DFT results

When the (101) surface of HfZr4Zn (P4/mmm) (12.2 Å film) is calculated with SOGGA, the D(E) averaged from about 0.2 eV below to about 0.2 eV above E_F is 1.409 states/eV per atom. When the tetragonal SrMgHfPt2(100) surface (#119) (6.5 Å thin film) is calculated with r2SCAN+SOC, the D(E) averaged from about 0.2 eV below to about 0.2 eV above E_F is 0.487 states/eV per atom. We ran r2SCAN on the tetragonal LaPdMnGe2(100) surface (#119) (8.5 Å thin film) and found that its D(E) averaged from about 0.2 eV below to about 0.2 eV above E_F is 0.467 states/eV per atom, its degree of spin polarisation around E_F is 40.59 % and its highest spin magnetic moment among all atomic sites is 3.906 μB. When tetragonal CoPtCu (#99) is calculated with WC, the D(E) averaged from about 0.2 eV below to about 0.2 eV above E_F is 0.835 states/eV per atom, the degree of spin polarisation around E_F is -47.64 % and the highest spin magnetic moment among all atomic sites is 1.809 μB. When the Heusler UNi2In(110) surface (4.5 Å thin film) is calculated with r2SCAN, the D(E) averaged from about 0.2 eV below to about 0.2 eV above E_F is 1.037 states/eV per atom, the degree of spin polarisation around E_F is 72.89 % and the highest spin magnetic moment among all atomic sites is 2.409 μB. We ran PBEsol on the rhombohedral Ca4Ag2ZnGa(11-20) surface (#166) (10.3 Å thin film) and found that its D(E) averaged from about 0.2 eV below to about 0.2 eV above E_F is 0.734 states/eV per atom. When the hexagonal Ti4GaSn(11-20) surface (#187) (9.2 Å thin film) is calculated with HSE06, the D(E) averaged from about 0.2 eV below to about 0.2 eV above E_F is 0.666 states/eV per atom. We ran vdW-DF on the tetragonal YTaAl(100) surface (#129) (10.1 Å thin film) and found that its D(E) averaged from about 0.2 eV below to about 0.2 eV above E_F is 1.024 states/eV per atom. We ran BLYP on the tetragonal Ti4NbRu5(110) surface (#123) (8.7 Å thin film) and found that its D(E) averaged from about 0.2 eV below to about 0.2 eV above E_F is 0.713 states/eV per atom. When the orthorhombic TiCo(001) surface (#63) (7.9 Å thin film) is calculated with PBEsol, the D(E) averaged from about 0.2 eV below to about 0.2 eV above E_F is 0.897 states/eV per atom. When the (100) surface of ZrWSi (Pnma) (10.4 Å film) is calculated with PBEsol, the D(E) averaged from about 0.2 eV below to about 0.2 eV above E_F is 0.671 states/eV per atom. When rhombohedral ScPt4Al3 (#166) is calculated with PBEsol, the D(E) averaged from about 0.2 eV below to about 0.2 eV above E_F is 0.327 states/eV per atom, the shear modulus (VRH average) is 57.24 GPa, the VRH Young's modulus is 152.8 GPa, the elastic stiffness coefficient c11 is 292.7 GPa, the elastic stiffness coefficient c12 is 144.8 GPa and the elastic stiffness coefficient c13 is 126.8 GPa. We ran r2SCAN+SOC on the monoclinic Rh2CuAl8(010) surface (#12) (6.8 Å thin film) and found that its D(E) averaged from about 0.2 eV below to about 0.2 eV above E_F is 0.450 states/eV per atom. When the monoclinic Ta4Mo3(100) surface (#12) (5.1 Å thin film) is calculated with r2SCAN, the D(E) averaged from about 0.2 eV below to about 0.2 eV above E_F is 0.970 states/eV per atom. We ran r2SCAN on the orthorhombic TiNbO4(100) surface (#51) (3.9 Å thin film) and found that its D(E) averaged from about 0.2 eV below to about 0.2 eV above E_F is 0.211 states/eV per atom, its degree of spin polarisation around E_F is 99.18 % and its highest spin magnetic moment among all atomic sites is 0.358 μB. When monoclinic Pt2Pd3Zn2 (#12) is calculated with r2SCAN+SOC, the D(E) averaged from about 0.2 eV below to about 0.2 eV above E_F is 0.585 states/eV per atom.